Calculations on Th2Se [P63/mmc] with DFT-PBE yield a density of 9.77 g/cm³, an energy above competing phases of 280 meV/atom, a cohesive energy of 5.81 eV/atom and a states at Fermi level of 1.47 per eV per atom. Calculations on Rb2CdSiTe4 [I-42m] with r2SCAN+rVV10 yield a density of 4.94 g/cm³, an energy above competing phases of -24 meV/atom and a cohesive energy of 2.98 eV/atom. With DFT (r2SCAN), we obtain for orthorhombic CuPdZn [Cmmm, no. 65] a density of 9.86 g/cm³, a cohesive energy of 3.51 eV/atom and a states at Fermi level of 0.255 per eV per atom. With DFT (r2SCAN), we obtain for MgAgP [F-43m] a density of 4.77 g/cm³ and a cohesive energy of 3.06 eV/atom. Calculations on hexagonal CsH (cesium hydride) [P-6m2, no. 187] with r2SCAN+rVV10 yield a density of 3.68 g/cm³ and a cohesive energy of 1.83 eV/atom. Measurements on CsH (Fm-3m) find a cohesive energy of 1.78 eV per atom (atomization energy per formula unit). Measurements on CsH (rock salt, Fm-3m) find a density of 3.42 g/cm³ (direct determination). With DFT-PBEsol, we obtain for monoclinic Na<sub>2</sub>O<sub>11</sub>Ti<sub>5</sub> [C2/m, no. 12] a density of 3.59 g/cm³. Calculations on orthorhombic Cu<sub>3</sub>LiO<sub>2</sub> [Ibam, no. 72] with DFT (r2SCAN) yield a density of 5.81 g/cm³ and a cohesive energy of 4.06 eV/atom. With r2SCAN+rVV10, we obtain for tetragonal BP<sub>2</sub>Rb<sub>3</sub> [P4<sub>2</sub>/mnm, no. 136] a density of 2.63 g/cm³ and a cohesive energy of 3.06 eV/atom. With r2SCAN+rVV10, we obtain for K2BrClF2 [Cm] a density of 2.28 g/cm³, an energy above competing phases of 69 meV/atom and a cohesive energy of 3.04 eV/atom. With r2SCAN+rVV10, we obtain for trigonal Cl<sub>6</sub>LaLiSr [P3, no. 143] a density of 3.52 g/cm³, an energy above competing phases of 17 meV/atom and a cohesive energy of 4.45 eV/atom. With DFT (r2SCAN), we obtain for BaAl3Ge [I4mm] a density of 4.19 g/cm³, an energy above competing phases of 63 meV/atom, a cohesive energy of 3.66 eV/atom and a states at Fermi level of 0.48 per eV per atom. With rev-vdW-DF2, we obtain for GeCl3 [R-3] a density of 2.44 g/cm³ and an energy above competing phases of 31 meV/atom. With DFT (r2SCAN), we obtain for Pd2HfTl [Fm-3m] a density of 13.82 g/cm³, a cohesive energy of 4.65 eV/atom and a states at Fermi level of 0.539 per eV per atom. With r2SCAN+rVV10, we obtain for trigonal CuTe<sub>2</sub>Y [P3m1, no. 156] a density of 6.10 g/cm³, an energy above competing phases of 29 meV/atom and a cohesive energy of 4.42 eV/atom. Calculations on orthorhombic FLa<sub>2</sub>NSe [Cmme, no. 67] with DFT (r2SCAN) yield a density of 6.01 g/cm³ and a cohesive energy of 5.94 eV/atom. With DFT (r2SCAN), we obtain for Y4CS3 [I4/mmm] a density of 4.77 g/cm³, an energy above competing phases of 62 meV/atom and a states at Fermi level of 0.29 per eV per atom. Calculations on tetragonal Al<sub>4</sub>CaSc<sub>5</sub> [P4/mmm, no. 123] with DFT (r2SCAN) yield a density of 2.85 g/cm³, an energy above competing phases of 63 meV/atom, a cohesive energy of 3.99 eV/atom and a states at Fermi level of 0.45 per eV per atom. Calculations on trigonal Os<sub>2</sub>SiV<sub>2</sub>W [P-3m1, no. 164] with DFT (r2SCAN) yield a density of 14.26 g/cm³, a cohesive energy of 6.76 eV/atom and a states at Fermi level of 0.23 per eV per atom. With DFT (r2SCAN), we obtain for trigonal FHLi<sub>4</sub>Pd<sub>2</sub> [P-3m1, no. 164] a density of 4.97 g/cm³, an energy above competing phases of 42 meV/atom, a cohesive energy of 3.29 eV/atom and a states at Fermi level of 0.13 per eV per atom. With r2SCAN+rVV10, we obtain for monoclinic BiBr (bismuth monobromide) [C2/m, no. 12] a density of 6.94 g/cm³, an energy above competing phases of 15 meV/atom and a cohesive energy of 2.54 eV/atom. Calculations on WZr$_2$C$_2$P [P3m1] with DFT (r2SCAN) yield a density of 8.43 g/cm³, a cohesive energy of 7.01 eV/atom and a states at Fermi level of 0.513 per eV per atom. Calculations on hexagonal CdHgSr [P6<sub>3</sub>/mmc, no. 194] with DFT (r2SCAN) yield a density of 7.67 g/cm³, a cohesive energy of 1.58 eV/atom and a states at Fermi level of 0.605 per eV per atom. With DFT (r2SCAN), we obtain for Li2TaN2 [P-3m1] a density of 7.98 g/cm³ and a states at Fermi level of 0.22 per eV per atom. Calculations on tetragonal H<sub>2</sub>MgRh<sub>2</sub> [I4/mmm, no. 139] with DFT (r2SCAN) yield a density of 8.01 g/cm³, an energy above competing phases of 133 meV/atom, a cohesive energy of 3.64 eV/atom and a states at Fermi level of 0.41 per eV per atom. Calculations on orthorhombic BrCuSe<sub>3</sub> [Pmna, no. 53] with r2SCAN+rVV10 yield a density of 5.08 g/cm³, an energy above competing phases of 13 meV/atom and a cohesive energy of 2.92 eV/atom. Calculations on rhombohedral CCl<sub>2</sub>Ti<sub>2</sub> [R-3m, no. 166] with r2SCAN+rVV10 yield a density of 3.84 g/cm³, an energy above competing phases of -103 meV/atom, a cohesive energy of 5.70 eV/atom and a states at Fermi level of 0.31 per eV per atom. With DFT (r2SCAN), we obtain for cubic Al<sub>2</sub>IrTa [Fm-3m, no. 225] a density of 11.81 g/cm³, an energy above competing phases of 390 meV/atom, a cohesive energy of 5.92 eV/atom and a states at Fermi level of 0.449 per eV per atom. With DFT (r2SCAN), we obtain for orthorhombic Li<sub>2</sub>Mg<sub>2</sub>S<sub>3</sub> [Imm2, no. 44] a density of 1.88 g/cm³, an energy above competing phases of 52 meV/atom and a cohesive energy of 3.76 eV/atom. With DFT (r2SCAN), we obtain for rhombohedral ScOF (scandium oxyfluoride) [R-3m, no. 166] a density of 4.09 g/cm³ and a cohesive energy of 6.58 eV/atom. Calculations on KBa(N3)2F [I4/mcm] with r2SCAN+rVV10 yield a density of 3.13 g/cm³, an energy above competing phases of 130 meV/atom and a cohesive energy of 4.46 eV/atom. With DFT-PBEsol, we obtain for Sc4PbCBi [I4mm] a density of 6.83 g/cm³ and a states at Fermi level of 0.71 per eV per atom. Calculations on hexagonal SiYZn [P-6m2, no. 187] with r2SCAN+rVV10 yield a density of 5.20 g/cm³, a cohesive energy of 4.35 eV/atom and a states at Fermi level of 0.383 per eV per atom.